DFT-PBEsol predicts that W2IrRh (space group Pmm2) has a theoretical E$_g$ of 0.00 eV.
PBEsol+D3 predicts that LiCa2SbO (space group P4/mmm) has a theoretical E$_g$ of 0.19 eV.
DFT-HSE06 gives CdAl$_4$P$_4$Se (space group R3m) a theoretical E$_g$ of 2.26 eV.
r2SCAN+SOC gives YMgLa2 (space group Fm-3m) (on the lattice of CaMgLa2) a theoretical E$_g$ of 0.00 eV.
evGW0@r2SCAN gives Hg$_4$Br$_5$ClI$_2$ (space group Fmm2) a theoretical E$_g$ of 2.62 eV.
r2SCAN+rVV10 gives Fe$_5$Ni$_3$ (space group R32) a theoretical E$_g$ of 0.00 eV.
DFT-HSE06 predicts that Li2CaI4 (space group C2/m) has a theoretical E$_g$ of 5.22 eV.
HISS predicts that Ga$_3$AlSbP$_3$ (space group Pm) has a theoretical E$_g$ of 1.20 eV.
optB88-vdW predicts that HfZr3Ge2N2 (space group P3m1) (on the lattice of HfZr3Sn2N2) has a theoretical E$_g$ of 0.00 eV.
DFT-PBEsol predicts that Na$_2$YAsO$_4$ (space group P2/m) has a theoretical E$_g$ of 1.45 eV.
HISS gives AgBC$_4$N$_4$ (space group P$\bar{4}$3m) a theoretical E$_g$ of 6.72 eV.
vdW-DF3-opt2 predicts that KTlAu$_4$Nb$_2$S$_8$ (space group Pm) has a theoretical E$_g$ of 1.24 eV.
HISS+SOC gives HfZr$_2$PbO$_8$ (space group I$\bar{4}$2m) a theoretical E$_g$ of 4.31 eV.
N12 predicts that Si$_3$C$_2$Ge (space group I$\bar{4}$m2) (biaxially strained by +3% in the (100) plane, cell otherwise fixed) has a theoretical E$_g$ of 0.00 eV.
DSH gives Mg2MnI6 (space group C2/m) a theoretical E$_g$ of 4.66 eV.
DFT (LDA) predicts that H$_2$AlCoO$_4$ (space group Cm) has a theoretical E$_g$ of 0.46 eV.